Compound & Case & Theory & Remark & Result \\
\hline
Ge-segregated Mo(110)/3C-SiC(111) coincidence interface, Si-terminated & one solute atom per 0.84 nm², matched at 6:5 surface cells, rotated by 19.5°, SiC strained by 2.3% and 0.2% & r²SCAN & not checked against measurements; an idealized interface, with no sites tried inside the SiC & segregation energy from a substitutional site in bulk Mo (negative if bound) (most stable site) -0.46 eV \\
Bi at the Mo(110)/α-quartz SiO$_{2}$(0001) coincidence interface with O-terminated SiO$_{2}$ & one solute atom per 1.19 nm², matched at 17:6 surface cells, rotated by 4.7°, SiO2 strained by -0.9% and -4.3% & r²SCAN & not checked against measurements; an idealized interface, with no sites tried inside the SiO2; the partner has distorted & segregation energy from a substitutional site in bulk Mo (negative if bound) (most stable site) -1.88 eV \\
bcc Mo Σ13 (431)[$\bar{1}$11] symmetric tilt grain boundary containing Zr & substituting on the most compressed Mo site, one solute atom per 1.01 nm² & r²SCAN & this method missed its lab check & segregation energy from a substitutional site in bulk Mo (negative if bound) 0.57 eV \\
Ge at the coincidence interface of Mo(001) with TiN(001) & substituting for Mo 1.6 Å from the interface plane, one solute atom per 0.79 nm², matched at 8:9 surface cells, rotated by 45°, TiN strained by -0.7% and -0.7% & r²SCAN & not checked against measurements; an idealized interface, with no sites tried inside the TiN & segregation energy from a substitutional site in bulk Mo (negative if bound) -1.21 eV \\